DFT results

We ran PBEsol + non-self-consistent spin-orbit coupling on rescaled r2SCAN geometries on a free-standing 0.95 nm thick (100) film of molybdenum (Mo) [Im-3m] (conduction along [011] at 300 K, 6 atomic planes thick) (remark: not checked against measurements) and found that its ballistic conductance per width G/W at -0.2 eV relative to the Fermi level is 13.2 G₀/nm, its ballistic conductance per width G/W at -0.1 eV relative to the Fermi level is 13.4 G₀/nm, its ballistic conductance per width G/W at +0.1 eV relative to the Fermi level is 10.8 G₀/nm and its ballistic conductance per width G/W at +0.2 eV relative to the Fermi level is 9.13 G₀/nm.

When the reaction (MeCp)* → cyclo[C(CH2)CHCHCHCH]* + H* on Rh(111) is calculated with RPBE//rev-vdW-DF2 (remark: not checked against measurements), the reaction energy relative to isolated adsorbed species, without coadsorbate interactions is -0.21 eV.

We ran r2SCAN+rVV10 on EtOH adsorbed on hydroxylated α-Al2O3(0001), with 15.3 bridging OH per nm² (molecularly adsorbed at 0.73 per nm²) (remark: not checked against measurements) and found that its adsorption energy E_ads (negative = exothermic) is -0.78 eV.

We ran r2SCAN ΔSCF on r2SCAN+rVV10 geometries on an O atom (in C8H19N2OW; bonded to H and W; accepting an H bond from O, donating an H bond to O) of the adsorbed product of the step O-W(NtBu)2(NMe2)* + H2O → O-W(NtBu)2(OH)* + HNMe2 (earlier: W(NtBu)2(NMe2)2 binds at O-H and loses NMe2 as HNMe2) on (101) surface of α-cristobalite SiO2 with a single-silanol density of 4.9 nm⁻² (adsorption density 0.61 nm⁻²) (remark: its lab check passed, but had no case like this; the product may have lower forms) and found that its EB(O 1s) (adsorbate-free surface E_vac = 0, calibrated to one experimental line) is 537.58 eV, its O 1s BE shift from the substrate signal is -0.39 eV, its O 1s initial-state shift vs. the substrate line is 0.13 eV and its relaxation contribution to the O 1s chemical shift with respect to the substrate peak is -0.52 eV.

When the gas-phase dissociation SeMe → Se + CH3 is calculated with r2SCAN-D4//ωB97X-D3(BJ) (remark: not checked against measurements), the bond dissociation energy at 0 K is 2.62 eV.

When SiCl2* → SiCl* + Cl* on Si-precovered Ni/Si-terminated NiSi(111) (13.0 Si/nm²) (periodic surface cell of 1.16 square nanometres) is calculated with optB88-vdW//rev-vdW-DF2 (remark: the same calculation in rev-vdW-DF2 missed its lab check on clean surfaces' barriers), the transition-state energy relative to the adsorbed reactant is 0.63 eV, the activation energy of the reverse reaction from the separately adsorbed products is 0.83 eV, the transition-state energy referenced to the vapor-phase reactant is -1.53 eV and the ΔETS relative to the clean surface (gas-phase reference for both) is 0.41 eV.

We ran LAK ΔSCF on r2SCAN geometries on an O atom (of a hydroxyl; neighbours Ga at 1.84 Å (which has 4 O), Ga at 2.10 Å (5 O); H at 1.003 Å; 1.0 Å from the defect) at interstitial H (charge -1; as a hydroxyl; nearest metals Ga at 2.5 Å, Ga at 2.5 Å, Ga at 2.8 Å, Ga at 3.0 Å and Ga at 3.0 Å) in amorphous Ga2O3 (remark: a learned potential made the glass; metals trap two of the electrons, and in HSE06 such forms are almost never as stable as charge +1; includes a lasting rearrangement of the glass; without the cell's charged background, about 0.2 eV higher per unit of positive charge) and found that its O 1s core-level binding energy shift relative to the O average in the defect-free film is 0.59 eV.

We ran r2SCAN on an O atom (bonded to 2 In and 1 Ga at 1.83 to 2.13 Å) in reduced-density amorphous InGaZnO4 (ρ = 5.53 g cm⁻³) (defect-free, melt-quenched sample 4) (remark: such values missed their lab check; a learned potential made the glass) and found that its ¹⁷O C_Q is 5.87 MHz and its η (EFG) is 0.51.

We ran harmonic transition-state theory on RPBE//rev-vdW-DF2 on SiHCl3(a) → SiHCl2(a) + Cl(a) on the W(110) facet (remark: it probably has a faster way to split; the saddle is mainly another motion than the bond's breaking; the reactant is unbound in this method, so this means little) and found that its log10(kf/s⁻¹) at 200 °C is 10.9, its log10(kf/s⁻¹) at 300 °C is 11.1 and its log10(kf/s⁻¹) at 400 °C is 11.3.

We ran ωB97M(2)//PBE0-D3(BJ) on the gas-phase reaction Ir(Me-amd)(cod) + NH3 → Ir(NH2)(cod) + HMe-amd (Me-amd: N,N'-dimethylacetamidinato, cod: 1,5-cyclooctadiene) (remark: not checked against measurements; the saddle lies below the separated products; the reactants first form a complex; the barrier from the reactants' complex may be much higher) and found that its single-step enthalpy of the transition state relative to separated reactants at 298 K is -7.9 kJ/mol.

When SiH3CH3 on CsCl-type RuSi(110) terminated by both Ru and Si is calculated with detailed balance with unit sticking on r2SCAN+rVV10//rev-vdW-DF2 (remark: the same calculation in rev-vdW-DF2 missed its lab check on binding energies), the lg(k_des/s⁻¹) at T = 200 °C is -3.0, the lg(k_des/s⁻¹) at T = 300 °C is 0.3 and the lg(k_des/s⁻¹) at T = 400 °C is 2.7.

When an F atom (bonded to Ru of the surface) of adsorbed atomic F on Ru(0001) with one hcp-bound O atom per four top-layer Ru atoms (2×2 periodicity) (adsorption density 0.99 nm⁻²) is calculated with RPBE ΔSCF on r2SCAN+rVV10 geometries (remark: its lab check passed, but had no case like this), the EB(F 1s) (EF = 0, calibrated to one experimental line) is 682.09 eV.